Simulation summary

crystal  symmetry  system  functional  remark  result
zircon (ZrSiO4)  -  nitrogen incorporated on the oxygen sublattice neighboring nitrogen incorporated on the oxygen sublattice, charge +1, spin 1/2, about C1 symmetry, nucleus: N with 1 N at 1.36 Å, 1 Si at 1.78 Å and 1 Zr at 2.16 Å, part of the defect and with the most spin  HSE06  a lower, rearranged state exists  ¹⁴N isotropic hyperfine coupling constant 28.1 MHz; axial part b of the ¹⁴N hyperfine interaction (A∥ = a_iso + 2b) 30.6 MHz; ¹⁴N NQCC -4.03 MHz; EFG asymmetry parameter η 0.42; Voronoi spin population of the atom 0.596 electrons; l = 0 projected spin population in the atom's PAW sphere 0.017 electrons
β-Si3N4  P63/m  Hf on Si's site next to Si on N's site, charge 0, spin 1/2, on the N site with 3 Si at a mean 1.74 Å, about C1 symmetry, nucleus: N with 3 Si at 1.71 to 1.72 Å, 3.87 Å from the atom with the most spin  r2SCAN on HSE06 geometries  in a test radical the isotropic part was over 25% off the all-electron value  ¹⁴N isotropic hyperfine coupling constant 13.9 MHz; axial part b of the ¹⁴N hyperfine interaction (A∥ = a_iso + 2b) 1.28 MHz
AlN  -  boron incorporated on the aluminum sublattice neighboring boron incorporated on the aluminum sublattice, charge +1, spin 1/2, about C1 symmetry, nucleus: N with 1 B at 1.66 Å and 3 Al at 1.93 to 1.95 Å, 2.49 Å from the atom with the most spin  HSE06  -  ¹⁴N isotropic hyperfine coupling constant 15.7 MHz; axial part b of the ¹⁴N hyperfine interaction (A∥ = a_iso + 2b) 4.59 MHz; ¹⁴N NQCC 1.54 MHz; EFG asymmetry parameter η 0.22; Voronoi spin population of the atom 0.084 electrons; l = 0 projected spin population in the atom's PAW sphere 0.006 electrons
GaN  -  nitrogen-site vacancy neighboring manganese incorporated on the gallium sublattice, charge +3, spin 2, about Cs symmetry, nucleus: N with 1 Mn at 1.88 Å and 3 Ga at 1.93 to 1.99 Å, 1.88 Å from the atom with the most spin, mean of 2 alike  HSE06  -  ¹⁴N isotropic hyperfine coupling constant 0.17 MHz; axial part b of the ¹⁴N hyperfine interaction (A∥ = a_iso + 2b) -1.28 MHz; ¹⁴N NQCC -1.17 MHz; EFG asymmetry parameter η 0.64; Voronoi spin population of the atom 0.013 electrons; l = 0 projected spin population in the atom's PAW sphere -0.001 electrons
BN  F-43m  Mg on B's site next to interstitial H, charge -1, spin 1/2, about C3v symmetry, nucleus: N with 4 B at 1.54 to 1.57 Å, 3.17 Å from the atom with the most spin, mean of 3 alike  PBEsol on HSE06 geometries  this charge is never the stable one  ¹⁴N isotropic hyperfine coupling constant 7.22 MHz; axial part b of the ¹⁴N hyperfine interaction (A∥ = a_iso + 2b) 0.46 MHz; ¹⁴N NQCC -0.51 MHz; Voronoi spin population of the atom 0.008 electrons
4H-SiC  -  silicon-on-carbon antisite neighboring nitrogen incorporated on the carbon sublattice, 4H polytype, charge 0, spin 1/2, on the hexagonal site of C and the quasi-cubic site of C, about Cs symmetry, nucleus: N with 4 Si at 1.88 to 1.91 Å, part of the defect, 1.91 Å from the atom with the most spin  r2SCAN on HSE06 geometries  this charge is never the stable one; in a test radical the isotropic part was over 25% off the all-electron value  ¹⁴N isotropic hyperfine coupling constant 84.3 MHz; axial part b of the ¹⁴N hyperfine interaction (A∥ = a_iso + 2b) 0.90 MHz
sinoite (Si2N2O)  -  nitrogen-on-oxygen antisite neighboring a nitrogen-on-oxygen antisite, charge -1, spin 1/2, about Cs symmetry, nucleus: N with 2 Si at 1.70 Å, part of the defect and with the most spin  DD-PBE0 on HSE06 geometries  this charge is never the stable one  ¹⁴N isotropic hyperfine coupling constant 27.1 MHz; axial part b of the ¹⁴N hyperfine interaction (A∥ = a_iso + 2b) 38.7 MHz; ¹⁴N NQCC 5.56 MHz; Voronoi spin population of the atom 0.843 electrons
α-quartz GeO2  P3121  N on O's site next to N on O's site, charge -1, spin 1/2, about C1 symmetry, nucleus: N with 2 Ge at 1.75 Å, part of the defect, 2.83 Å from the atom with the most spin  r2SCAN on HSE06 geometries  this charge is never the stable one; in a test radical the isotropic part was over 25% off the all-electron value  ¹⁴N isotropic hyperfine coupling constant 49.6 MHz; axial part b of the ¹⁴N hyperfine interaction (A∥ = a_iso + 2b) 5.18 MHz